DFT results

formula; system; method; remark; result
α-cristobalite SiO2(101) slab bearing 4.9 single silanols (≡Si-OH) per square nanometer of surface; "band of the O-H stretch of hydrogen-bonded OH bonded to Si (the higher in wavenumber of 2 such; one mode per cell) at the reacting site after the step O-SiH2I* + H2O → O-SiH2(OH)* + HI (earlier: SiH2I2 binds at O-H and loses I as HI), simulation cell of 1.6 nm²"; r2SCAN+rVV10; "such values missed their lab check in r2SCAN+rVV10; the product may have lower forms"; "ω_harm 3611 cm-1; harmonic frequency ω of the deuterated analog (D for H) 2629 cm-1"
a-HfO2 with a surface OH coverage of 6.7 per nm²; "reaction O-[C6H11]* + Hf(NMe2)4 → O-Hf(NMe2)3* + [C6H11]NMe2 (Hf(NMe2)4 = tetrakis(dimethylamido)hafnium) at a full inhibitor layer of 3-hexyne (bound by hexyne + H* → C6H11*; 2.5 per nm²), less one molecule per cell,, 10 Pa gas pressure, 1.19 nm² cell"; transition-state theory on optB88-vdW//r2SCAN+rVV10; "not checked against measurements; an unconfirmed saddle; one patch of a glass that a learned potential made; with estimated vibrations"; common logarithm of the forward reaction rate coefficient (per second, from the adsorbed state) at 250 °C -3.7
a Si dangling bond (backed by two Ge and one O) near the interface of HfO2/SiO2 on Si0.75Ge0.25(001) strained to Si; 0.4 Å into the Si0.75Ge0.25 from interface 4, the lower (001) face of Si0.75Ge0.25 against SiO2, total charge 0, reaction: Si-H → bare Si + H on a nearby anion; r²SCAN; "one path at one site in one model; the end is hardly a minimum; the products have a lower arrangement; only H's modes are counted, with one too many at the saddle; the same calculation in HSE06 missed its lab check"; "ZPE correction to the forward barrier (H) -0.030 eV; ZPE correction to E_a,fwd with D in place of H -0.021 eV; ΔE_ZPE,rev (H) -0.064 eV; zero-point vibrational energy correction to the reverse activation barrier, deuterium isotope -0.045 eV; reaction ZPE change, products minus reactants, with ¹H 0.034 eV; reaction ZPE change, products minus reactants, with D 0.024 eV"
V_O near the a-Al2O3/a-InGaZn4O7 interface; 0.4 Å deep in a-Al2O3, measured from interface 2; TASK; "one site in one model; a nearby site is lower; a lower state of another sort isn't counted; includes a wider rearrangement of the stack; an unsure charge correction; a lower structure may be missing; the same calculation in HSE06 missed its lab check"; (+2/0) charge transition level above the a-InGaZn4O7 VBM 1.89 eV
free-standing TiO2 in the rutile structure (P42/mnm, (110) slab, thickness = 4 cation layers); -2% in-plane biaxial strain, unpassivated; r2SCAN+rVV10; not checked against measurements; "mean Bader charge of the cations in cation layer 1, counted inward from the surface and averaged over the two faces 2.30 e; mean Bader charge of the cations in cation layer 2, counted inward from the surface and averaged over the two faces 2.33 e"
theta-Al2O3; hydrogen–fluorine defect pair (H_i–F_O), ground-state structure at each charge state q; HSE; not checked against measurements; "Ω_rel for q = -2 with E_F at the valence-band maximum 10.9 Å³; relaxation volume in charge state -2 with the Fermi level at the conduction band minimum -3.7 Å³; strain derivative of the defect formation energy, dE_f/dε, for biaxial tension in the (001) plane, q = -2, E_F at the VBM -190 meV/%; strain coefficient of the formation energy for uniaxial stress along [100], tension positive, charge state q = -2, E_F = VBM -67 meV/%"
Ga–P bond cleavage in GaCl2(H2O)-PH2 (a cluster model of GaP) by H3PO4 in aqueous solution; with 3 extra explicit water molecules and 1 M etchant, route where the new group first attaches to the metal; PBE0-D3(BJ)/SMD//B3LYP-D4; "this method missed its lab check; includes the metal's uptake of water; the metal may hold too few waters"; ΔG of the product complex vs. separated reactants (25 °C) -15.9 kJ/mol
AlAs; V_As, +1 charge state, excluding phonon scattering by free carriers; r2SCAN + T-matrix and Boltzmann transport; "this method missed its lab check on dopants that give free carriers; the defect's scattering is probably a little low; a lower structure may have been missed; this charge state may not be the stable one; rough, as an atom is too loosely held to be harmonic"; "critical defect concentration for a 10% drop in κ_L at 300 K 9.6e+17 cm⁻³; critical defect concentration for a 50% drop in κ_L at 300 K 1.6e+19 cm⁻³"
F on O's site in amorphous InGaZnO4 of low density (5.53 g/cm³); at an O site originally bonded to Ga at 1.91 Å, Zn at 2.01 Å, Zn at 2.03 Å, Zn at 2.19 Å; r²SCAN; "a learned potential made the glass; not checked against measurements; one site in one model; in a larger cell the conduction band may take its electrons"; (+1/-1) charge transition level below the CBM -0.66 eV
clean (110) surface of molybdenum; "F atom (in C4F4; bonded to C; one of 2 alike) of reacted hexafluorobutadiene (split into C4F4 (on Mo) and 2 × F (on Mo)), surface coverage 0.89 nm⁻²"; r2SCAN+rVV10; other products may be lower; "bond length d(F-C) 1.34 angstrom; height above the topmost non-hydrogen atom of the adsorbate-free surface 3.2 angstrom"
reaction Ru(Me-amd)2(CO)2* → Ru(CH3NC(CH3)NCH2)(Me-amd)(CO)2* + H* on Ru(0001) precovered with 5.0 H per nm²; 1.59 nm² cell, Me-amd: N,N'-dimethylacetamidinate; harmonic transition-state theory on RPBE//rev-vdW-DF2; "the search may have missed a lower arrangement of the layer; may be too fast, as any rise to the separated fragments isn't counted"; "log10 of the rate constant of the forward reaction in s⁻¹ at 200 °C 7.6; log10 of the rate constant of the forward reaction in s⁻¹ at 300 °C 8.7; log10 of the rate constant of the forward reaction in s⁻¹ at 400 °C 9.4; log10 of the reactive sticking coefficient at 300 °C, neglecting site blocking by the layer -14.6"
an isolated pair of neutral Mg and V atoms; lowest electronic state found, head-on collision, by centre-of-mass energy; scalar-relativistic ωB97M-V; not checked against measurements; "apsis of the collision at 1 eV 2.122 angstrom; apsis of the collision at 3 eV 1.850 angstrom; apsis of the collision at 10 eV 1.482 angstrom; apsis of the collision at 30 eV 1.184 angstrom; apsis of the collision at 100 eV 0.900 angstrom; apsis of the collision at 300 eV 0.630 angstrom"
one K atom on free-standing monolayer 1H-WS2 with two neighbouring S vacancies in the upper face; at the transition state for passing through; r2SCAN+rVV10; -; "z − z_mid, with z_mid the mid-plane of the sheet 0.56 angstrom; Q_B(K) 0.64 e; site-projected moment of K (Hirshfeld scheme) 0.06 Bohr magnetons; total spin magnetic moment 1 Bohr magnetons; minimum K–W distance 2.50 angstrom; minimum K–S distance 2.68 angstrom"
wurtzite GaN doped with 16.7% Y on the cation sites; σ = 0, monodomain, single SQS configuration, Ga40Y8N48; HSE; not checked against measurements; "elastic stiffness constant C11 293 GPa; elastic stiffness constant C12 131 GPa; elastic stiffness constant C13 112 GPa; elastic stiffness constant C33 284 GPa; elastic stiffness constant C44 80 GPa"
AlN; cadmium atom occupying an aluminum lattice site (CdAl), charge state -1, free-carrier scattering neglected, defect concentration 1 × 10²⁰ cm⁻³, directionally averaged; HSE06 (partly with r2SCAN force constants) + T-matrix and Boltzmann transport; "the same calculation in r2SCAN missed its lab check on dopants that give free carriers; the defect's scattering is probably a little low; from a small supercell, whose images affect the defect strongly"; LTC at 300 K with the defect modelled solely by changes in interatomic force constants 212 W/mK
amorphous Si3N4 surface with 4.3 NH2 and 4.3 NH groups per nm²; "C atom (in C2H4O; bonded to H, O and C, and to N of the surface) of reacted MeCHO (inserted into a surface Si-N bond), surface coverage 0.86 nm⁻²"; r2SCAN ΔSCF on r2SCAN+rVV10 geometries; "not checked against measurements; one small patch, and a learned potential made the glass; the surface is metastable, as it has a lower form; other products may be lower"; "core-level C 1s binding-energy shift (relative to C bonded to H, O and C in gaseous MeCHO) -2.98 eV; initial-state part of the C 1s shift (relative to C bonded to H, O and C in gaseous MeCHO) -0.99 eV; final-state (screening) part of the C 1s shift (relative to C bonded to H, O and C in gaseous MeCHO) -1.99 eV"